First-principles data

CoPt2Pd2 (space group I4/mmm)
functional: DFT-PBEsol
magnetic moment: 0.60 μ_B/atom

K2VCl3F (space group Immm), AFM stacking of FM (110) layers
functional: DFT-PBEsol
magnetic moment: 0.00 μ_B/atom